Calculations on Sc on Hf's site next to a vacancy of O in monoclinic HfO2 (P21/c) (charge +2, spin 1/2, on the O site with 3 Hf at a mean 2.08 Å, about C1 symmetry, nucleus: Hf with 7 O at 2.04 to 2.26 Å, 4.61 Å from the atom with the most spin) with PBEsol on HSE06 geometries (remark: the isotropic part lacks core polarization) yield an isotropic ¹⁷⁷Hf hyperfine coupling a of 1.93 MHz and an axial ¹⁷⁷Hf hyperfine coupling b (A∥ = a + 2b) of 1.32 MHz.